Task: estimate the harmonic transition-state theory on rev-vdW-DF2 result for the reaction SiHI3* → SiI3* + H* on Si-terminated NbSi2(10-12) (remark: this method missed its lab check on barriers; an adsorbate has partly split; the path may rise further; only an estimate, as no saddle converged).
Answer: log10 of the forward rate coefficient in s⁻¹ at 200 °C 9.1, log10 of the forward rate coefficient in s⁻¹ at 300 °C 9.7 and log10 of the forward rate coefficient in s⁻¹ at 400 °C 10.1

Q: What does harmonic transition-state theory on optB88-vdW//rev-vdW-DF2 give for the reaction Ti(N(CH3)2)2Cp(NH)* → Ti(N(CH3)2)Cp(NH)* + N(CH3)2* on N/Ti-terminated TiN(100) (remark: the same calculation in rev-vdW-DF2 missed its lab check on barriers)?
A: The log10 of the forward rate coefficient in s⁻¹ at 200 °C is 7.3, the log10 of the forward rate coefficient in s⁻¹ at 300 °C is 8.3, the log10 of the forward rate coefficient in s⁻¹ at 400 °C is 9.0 and the log10 k<sub>b</sub> (s⁻¹ per site, unit coverages) at 300 °C is 1.5.

Q: What does harmonic transition-state theory on optB88-vdW//rev-vdW-DF2 give for H transfer from adsorbed acac to the Ir(211) surface to form adsorbed CH<sub>3</sub>C(O)CC(CH<sub>3</sub>)O (acac: acetylacetonate) (remark: the same calculation in rev-vdW-DF2 missed its lab check on barriers)?
A: The log10 of the forward rate coefficient in s⁻¹ at 200 °C is 8.1, the log10 of the forward rate coefficient in s⁻¹ at 300 °C is 9.1, the log10 of the forward rate coefficient in s⁻¹ at 400 °C is 9.7 and the log10 k<sub>b</sub> (s⁻¹ per site, unit coverages) at 300 °C is 4.9.

Q: What does harmonic transition-state theory on optB88-vdW//rev-vdW-DF2 give for the elementary step 1,3-cyclohexadiene* → cyclo[CH<sub>2</sub>CHCHCHCHCH]* + H* over Co(0001) (chd: 1,3-cyclohexadiene) (remark: the same calculation in rev-vdW-DF2 missed its lab check on barriers)?
A: The log10 of the forward rate coefficient in s⁻¹ at 200 °C is 11.8, the log10 of the forward rate coefficient in s⁻¹ at 300 °C is 12.0, the log10 of the forward rate coefficient in s⁻¹ at 400 °C is 12.2, the log10 k<sub>b</sub> (s⁻¹ per site, unit coverages) at 300 °C is 6.9 and the log10 of the fraction of gas-phase collisions with the surface that lead to reaction at 300 °C is 0.0.

Q: What does harmonic transition-state theory on rev-vdW-DF2 give for the reaction MoCp(CO)2(NO)* → Mo(CO)2(NO)* + (Cp)* on Mo(110) precovered with 4.6 H per nm² (supercell area of 1.75 nm²) (remark: this method missed its lab check on clean surfaces' barriers; DFT didn't follow the whole path; may be too fast, as any rise to the separated fragments isn't counted)?
A: The log10 of the forward rate coefficient in s⁻¹ at 200 °C is -15.3, the log10 of the forward rate coefficient in s⁻¹ at 300 °C is -10.2, the log10 of the forward rate coefficient in s⁻¹ at 400 °C is -6.6 and the log10 of the probability of reaction per impinging gas molecule at 300 °C, provided the layer does not block it is 0.0.

Task: estimate the harmonic transition-state theory on RPBE//rev-vdW-DF2 result for the reaction Al(C2H5)* → Al* + C2H5* on Al-terminated Al3Ta(110).
Answer: log10 of the forward rate coefficient in s⁻¹ at 200 °C 6.4, log10 of the forward rate coefficient in s⁻¹ at 300 °C 7.4, log10 of the forward rate coefficient in s⁻¹ at 400 °C 8.2 and log10 k<sub>b</sub> (s⁻¹ per site, unit coverages) at 300 °C 6.7

Q: What does harmonic transition-state theory on RPBE//rev-vdW-DF2 give for the reaction Ru(cymene)* + O* → Ru* + cyclo[C(CH(CH3)2)CHCHC(CH3)(O)CHCH]* on Ru(10-15) (cymene: p-cymene) (remark: only an estimate, as no saddle converged)?
A: The log₁₀(k<sub>1</sub>/s⁻¹), forward step, per site with θ = 1 for each adsorbed reactant, T = 200 °C is -21.9, the log₁₀(k<sub>1</sub>/s⁻¹), forward step, per site with θ = 1 for each adsorbed reactant, T = 300 °C is -15.9, the log₁₀(k<sub>1</sub>/s⁻¹), forward step, per site with θ = 1 for each adsorbed reactant, T = 400 °C is -11.7 and the log10 k<sub>b</sub> (s⁻¹ per site, unit coverages) at 300 °C is -1.0.

Task: estimate the harmonic transition-state theory on RPBE//rev-vdW-DF2 result for the reaction Ti(N(CH3)2)2(C2H4)Cl* → Ti(N(CH3)2)2Cl* + C2H4* on Al-terminated Al3Ti(110) (remark: DFT didn't follow the whole path).
Answer: log10 of the forward rate coefficient in s⁻¹ at 200 °C 7.4, log10 of the forward rate coefficient in s⁻¹ at 300 °C 8.3, log10 of the forward rate coefficient in s⁻¹ at 400 °C 9.0 and log10 k<sub>b</sub> (s⁻¹ per site, unit coverages) at 300 °C 3.8

Q: What does harmonic transition-state theory on RPBE//rev-vdW-DF2 give for the reaction cyclo[C(O)CCHCH2CCHCHCH2]* + O* → cyclo[C(O)CCHCHCCHCHCH2]* + OH* on Rh(211)?
A: The log₁₀(k<sub>1</sub>/s⁻¹), forward step, per site with θ = 1 for each adsorbed reactant, T = 200 °C is -0.5, the log₁₀(k<sub>1</sub>/s⁻¹), forward step, per site with θ = 1 for each adsorbed reactant, T = 300 °C is 1.8, the log₁₀(k<sub>1</sub>/s⁻¹), forward step, per site with θ = 1 for each adsorbed reactant, T = 400 °C is 3.4 and the log10 k<sub>b</sub> (s⁻¹ per site, unit coverages) at 300 °C is -1.5.

Task: estimate the harmonic transition-state theory on RPBE//rev-vdW-DF2 result for the reaction Ni(Cp)* + O* → Ni(cyclo[CCHCHCHCH])* + OH* on Ni(111).
Answer: log₁₀(k<sub>1</sub>/s⁻¹), forward step, per site with θ = 1 for each adsorbed reactant, T = 200 °C -4.5, log₁₀(k<sub>1</sub>/s⁻¹), forward step, per site with θ = 1 for each adsorbed reactant, T = 300 °C -1.5, log₁₀(k<sub>1</sub>/s⁻¹), forward step, per site with θ = 1 for each adsorbed reactant, T = 400 °C 0.6 and log10 k<sub>b</sub> (s⁻¹ per site, unit coverages) at 300 °C 7.3

Task: estimate the harmonic transition-state theory on rev-vdW-DF2 result for Cl–Si bond scission of SiCl* to Cl* + Si* over Cu(111) (remark: this method missed its lab check on barriers).
Answer: log10 of the forward rate coefficient in s⁻¹ at 200 °C 6.5, log10 of the forward rate coefficient in s⁻¹ at 300 °C 7.6, log10 of the forward rate coefficient in s⁻¹ at 400 °C 8.3 and log10 k<sub>b</sub> (s⁻¹ per site, unit coverages) at 300 °C 10.0

Q: What does harmonic transition-state theory on RPBE//rev-vdW-DF2 give for the reaction Al(C2H5)3F* → Al(C2H5)3* + F* on Al-terminated RuAl(100) (remark: only an estimate, as no saddle converged)?
A: The log10 of the forward rate coefficient in s⁻¹ at 200 °C is 0.2, the log10 of the forward rate coefficient in s⁻¹ at 300 °C is 2.0, the log10 of the forward rate coefficient in s⁻¹ at 400 °C is 3.2 and the log10 k<sub>b</sub> (s⁻¹ per site, unit coverages) at 300 °C is 5.8.

Task: estimate the harmonic transition-state theory on RPBE//rev-vdW-DF2 result for the decomposition of adsorbed SiBr<sub>2</sub>I<sub>2</sub> to adsorbed SiBrI<sub>2</sub> and adsorbed Br on the silicon-terminated (10-11) face of hexagonal MoSi<sub>2</sub> (remark: the surface itself rearranges; the reactant is unbound in this method, so this means little).
Answer: log10 of the forward rate coefficient in s⁻¹ at 200 °C 4.7, log10 of the forward rate coefficient in s⁻¹ at 300 °C 6.2 and log10 of the forward rate coefficient in s⁻¹ at 400 °C 7.2

Q: What does harmonic transition-state theory on RPBE//rev-vdW-DF2 give for the reaction SiIOH* → OH* + SiI* on Ru/Si-terminated CsCl-type RuSi(110) (remark: the saddle has no imaginary mode on a rigid slab)?
A: The log10 of the forward rate coefficient in s⁻¹ at 200 °C is 1.7, the log10 of the forward rate coefficient in s⁻¹ at 300 °C is 3.5, the log10 of the forward rate coefficient in s⁻¹ at 400 °C is 4.7 and the log10 k<sub>b</sub> (s⁻¹ per site, unit coverages) at 300 °C is 8.7.

Q: What does harmonic transition-state theory on optB88-vdW//rev-vdW-DF2 give for SiBr<sub>2</sub>N(CH<sub>3</sub>)<sub>2</sub>* → N(CH<sub>3</sub>)<sub>2</sub>* + SiBr<sub>2</sub>* on the Si-terminated ZrSi<sub>2</sub>(021) surface (c < a < b) (remark: the same calculation in rev-vdW-DF2 missed its lab check on barriers)?
A: The log10 of the forward rate coefficient in s⁻¹ at 200 °C is 6.8, the log10 of the forward rate coefficient in s⁻¹ at 300 °C is 7.7, the log10 of the forward rate coefficient in s⁻¹ at 400 °C is 8.4 and the log10 k<sub>b</sub> (s⁻¹ per site, unit coverages) at 300 °C is 4.1.

Task: estimate the harmonic transition-state theory on optB88-vdW//rev-vdW-DF2 result for the reaction Al(CH3CH(CH2)CH3)2(Me-amd)* → Al(CH3CH(CH2)CH3)(Me-amd)* + CH3CH(CH2)CH3* on Al-terminated θ-CuAl2(001) (Me-amd: N,N'-dimethylacetamidinate) (remark: the same calculation in rev-vdW-DF2 missed its lab check on barriers).
Answer: log10 of the forward rate coefficient in s⁻¹ at 200 °C 3.6, log10 of the forward rate coefficient in s⁻¹ at 300 °C 5.1, log10 of the forward rate coefficient in s⁻¹ at 400 °C 6.1, log10 k<sub>b</sub> (s⁻¹ per site, unit coverages) at 300 °C 3.2 and log10 of the fraction of gas-phase collisions with the surface that lead to reaction at 300 °C 0.0

Q: What does harmonic transition-state theory on optB88-vdW//rev-vdW-DF2 give for the reaction cyclo[CH(SiCl2)CHCHCHCH]* → cyclo[CH(SiCl)CHCHCHCH]* + Cl* on Si-terminated CoSi2(111) (remark: the same calculation in rev-vdW-DF2 missed its lab check on barriers)?
A: The log10 of the forward rate coefficient in s⁻¹ at 200 °C is 9.8, the log10 of the forward rate coefficient in s⁻¹ at 300 °C is 10.4, the log10 of the forward rate coefficient in s⁻¹ at 400 °C is 10.8 and the log10 k<sub>b</sub> (s⁻¹ per site, unit coverages) at 300 °C is 10.7.

Task: estimate the harmonic transition-state theory on RPBE//rev-vdW-DF2 result for Mo((CH<sub>3</sub>)<sub>3</sub>CNH<sub>2</sub>)(NH)(ad) → Mo(NH)(ad) + (CH<sub>3</sub>)<sub>3</sub>CNH<sub>2</sub>(ad) (β-Mo<sub>2</sub>N(001) slab, Mo/N termination) (remark: no saddle, and the path may rise further).
Answer: log10 of the forward rate coefficient in s⁻¹ at 200 °C 4.0, log10 of the forward rate coefficient in s⁻¹ at 300 °C 5.4 and log10 of the forward rate coefficient in s⁻¹ at 400 °C 6.4

Q: What does harmonic transition-state theory on RPBE//rev-vdW-DF2 give for the elementary reaction chain-C6* → CCCC* + C2* on CoSi(100) (Co/Si termination) (chain-C6: a chain of bare carbon atoms) (remark: the barrier may be far too high, as the path may not begin at the reactant's lowest pose)?
A: The log10 of the forward rate coefficient in s⁻¹ at 200 °C is -2.9, the log10 of the forward rate coefficient in s⁻¹ at 300 °C is -0.3, the log10 of the forward rate coefficient in s⁻¹ at 400 °C is 1.6 and the log10 k<sub>b</sub> (s⁻¹ per site, unit coverages) at 300 °C is 6.4.

Q: What does harmonic transition-state theory on r2SCAN+rVV10//rev-vdW-DF2 give for the dissociation of adsorbed CHNH<sub>2</sub> into adsorbed CNH<sub>2</sub> and H on the Al/Sc-terminated Al<sub>3</sub>Sc(111) surface (remark: the same calculation in rev-vdW-DF2 missed its lab check on barriers)?
A: The log10 of the forward rate coefficient in s⁻¹ at 200 °C is 0.1, the log10 of the forward rate coefficient in s⁻¹ at 300 °C is 2.5, the log10 of the forward rate coefficient in s⁻¹ at 400 °C is 4.2 and the log10 k<sub>b</sub> (s⁻¹ per site, unit coverages) at 300 °C is 6.2.

Q: What does harmonic transition-state theory on rev-vdW-DF2 give for AlCl* → Al* + Cl* on CoAl(110) (Al/Co termination) (remark: this method missed its lab check on barriers)?
A: The log10 of the forward rate coefficient in s⁻¹ at 200 °C is 2.1, the log10 of the forward rate coefficient in s⁻¹ at 300 °C is 3.9, the log10 of the forward rate coefficient in s⁻¹ at 400 °C is 5.1, the log10 k<sub>b</sub> (s⁻¹ per site, unit coverages) at 300 °C is 9.0 and the log10 of the fraction of gas-phase collisions with the surface that lead to reaction at 300 °C is 0.0.

Task: estimate the harmonic transition-state theory on RPBE//rev-vdW-DF2 result for the reaction SiCl2SiCl3* → SiCl3* + SiCl2* on Si-terminated Mo3Si(110).
Answer: log10 of the forward rate coefficient in s⁻¹ at 200 °C 7.5, log10 of the forward rate coefficient in s⁻¹ at 300 °C 8.4, log10 of the forward rate coefficient in s⁻¹ at 400 °C 9.1 and log10 k<sub>b</sub> (s⁻¹ per site, unit coverages) at 300 °C 2.7

Task: estimate the harmonic transition-state theory on rev-vdW-DF2 result for the decomposition of surface-bound WO<sub>2</sub>Cl to surface-bound WO<sub>2</sub> and chlorine adatom on W(110) (remark: this method missed its lab check on barriers).
Answer: log10 of the forward rate coefficient in s⁻¹ at 200 °C 8.1, log10 of the forward rate coefficient in s⁻¹ at 300 °C 8.8, log10 of the forward rate coefficient in s⁻¹ at 400 °C 9.3 and log10 k<sub>b</sub> (s⁻¹ per site, unit coverages) at 300 °C 4.7

Task: estimate the harmonic transition-state theory on rev-vdW-DF2 result for the elementary step CH<sub>2</sub>NH* + * → CH<sub>2</sub>* + NH* on Si-terminated TiSi<sub>2</sub>(111) in the C54 phase (remark: this method missed its lab check on barriers).
Answer: log10 of the forward rate coefficient in s⁻¹ at 200 °C 1.4, log10 of the forward rate coefficient in s⁻¹ at 300 °C 3.5, log10 of the forward rate coefficient in s⁻¹ at 400 °C 5.0, log10 k<sub>b</sub> (s⁻¹ per site, unit coverages) at 300 °C 0.7 and log10 of the fraction of gas-phase collisions with the surface that lead to reaction at 300 °C -0.1

Task: estimate the harmonic transition-state theory on r2SCAN+rVV10//rev-vdW-DF2 result for the reaction Al(CH3CH(CH2)CH3)2(CH2CHCH2)* → Al(CH3CH(CH2)CH3)2* + CH2CHCH2* on Al/Rh-terminated RhAl(110) (remark: the same calculation in rev-vdW-DF2 missed its lab check on barriers; a bond is so stretched that an adsorbate may be little more than its pieces; the barrier may be far too high, as the path may not begin at the reactant's lowest pose; the path may not begin at the reactant's pose; no saddle was found on the path).
Answer: log10 of the forward rate coefficient in s⁻¹ at 200 °C 8.8, log10 of the forward rate coefficient in s⁻¹ at 300 °C 9.6 and log10 of the forward rate coefficient in s⁻¹ at 400 °C 10.1

Task: estimate the harmonic transition-state theory on optB88-vdW//rev-vdW-DF2 result for Ta(CH<sub>3</sub>O)<sub>5</sub>* → Ta(CH<sub>3</sub>O)<sub>4</sub>* + CH<sub>3</sub>O* on Si-terminated TaSi<sub>2</sub>(10-12) (remark: the same calculation in rev-vdW-DF2 missed its lab check on barriers).
Answer: log10 of the forward rate coefficient in s⁻¹ at 200 °C 12.0, log10 of the forward rate coefficient in s⁻¹ at 300 °C 12.0, log10 of the forward rate coefficient in s⁻¹ at 400 °C 12.0, log10 k<sub>b</sub> (s⁻¹ per site, unit coverages) at 300 °C 2.5 and log10 of the fraction of gas-phase collisions with the surface that lead to reaction at 300 °C 0.0

Task: estimate the harmonic transition-state theory on optB88-vdW//rev-vdW-DF2 result for the reaction SiH2Cl2* → SiHCl2* + H* on Si-terminated tetragonal WSi2(112) (remark: the same calculation in rev-vdW-DF2 missed its lab check on barriers).
Answer: log10 of the forward rate coefficient in s⁻¹ at 200 °C 9.2, log10 of the forward rate coefficient in s⁻¹ at 300 °C 9.6, log10 of the forward rate coefficient in s⁻¹ at 400 °C 9.9, log10 k<sub>b</sub> (s⁻¹ per site, unit coverages) at 300 °C -0.5 and log10 of the fraction of gas-phase collisions with the surface that lead to reaction at 300 °C -2.4

Q: What does harmonic transition-state theory on r2SCAN+rVV10//rev-vdW-DF2 give for the decomposition of adsorbed Al(N(CH<sub>3</sub>)<sub>2</sub>)(acac) to adsorbed Al(acac) and N(CH<sub>3</sub>)<sub>2</sub> fragments on IrAl(110) with Al/Ir termination (acac: acetylacetonate) (remark: the same calculation in rev-vdW-DF2 missed its lab check on barriers)?
A: The log10 of the forward rate coefficient in s⁻¹ at 200 °C is 0.7, the log10 of the forward rate coefficient in s⁻¹ at 300 °C is 2.7, the log10 of the forward rate coefficient in s⁻¹ at 400 °C is 4.2 and the log10 k<sub>b</sub> (s⁻¹ per site, unit coverages) at 300 °C is 6.2.